We ran harmonic transition-state theory on r2SCAN+rVV10//rev-vdW-DF2 on H2 + I → HI + H, all adsorbed, on Si-terminated HfSi(210) (axes b < c < a) (remark: the same calculation in rev-vdW-DF2 missed its lab check on barriers) and found that its log10 of the forward rate coefficient in s⁻¹ per surface site at 200 °C, for unit coverages of the reactants is -2.9, its log10 of the forward rate coefficient in s⁻¹ per surface site at 300 °C, for unit coverages of the reactants is -0.3, its log10 of the forward rate coefficient in s⁻¹ per surface site at 400 °C, for unit coverages of the reactants is 1.5 and its base-10 logarithm of the per-site reverse rate constant in s⁻¹ at 300 °C and unit coverages is 10.7. We ran harmonic transition-state theory on optB88-vdW//rev-vdW-DF2 on H abstraction from adsorbed BH2OC(CH3)(CHC(CH3)(O)), giving BHOC(CH3)(CHC(CH3)(O))* + H*, on Ir(111) (remark: the same calculation in rev-vdW-DF2 missed its lab check on barriers; a lower, chelated state may have been missed; the barrier may be far too high, as the path may not begin at the reactant's lowest pose; an earlier saddle may be higher) and found that its log₁₀ of the forward rate constant k_f (s⁻¹) at 200 °C is 10.0, its log₁₀ of the forward rate constant k_f (s⁻¹) at 300 °C is 10.5 and its log₁₀ of the forward rate constant k_f (s⁻¹) at 400 °C is 10.9. We ran harmonic transition-state theory on RPBE//rev-vdW-DF2 on the reaction AlH3(N(CH3)3)* → AlH2(N(CH3)3)* + H* on a molybdenum (110) surface precovered with 10.7 F nm⁻² (cell cross-section 1.12 nm^2) (remark: the layer rearranges into a higher form than its reference, and a lower one may exist; an adsorbed state may be short-lived; it may split as it lands; the layer has a lower arrangement that the search missed; may be too fast, as any rise to the separated fragments isn't counted) and found that its log₁₀ of the forward rate constant k_f (s⁻¹) at 200 °C is 11.8, its log₁₀ of the forward rate constant k_f (s⁻¹) at 300 °C is 12.0 and its log₁₀ of the forward rate constant k_f (s⁻¹) at 400 °C is 12.2. We ran harmonic transition-state theory on RPBE//rev-vdW-DF2 on the reaction SiH3CH3* → CH3* + SiH3* on Si-terminated Mo5Si3(110) (remark: it probably has a faster way to split) and found that its log₁₀ of the forward rate constant k_f (s⁻¹) at 200 °C is -7.8, its log₁₀ of the forward rate constant k_f (s⁻¹) at 300 °C is -4.3, its log₁₀ of the forward rate constant k_f (s⁻¹) at 400 °C is -1.8, its base-10 logarithm of the per-site reverse rate constant in s⁻¹ at 300 °C and unit coverages is -4.4 and its log10 of the reactive sticking coefficient at 300 °C is -16.8.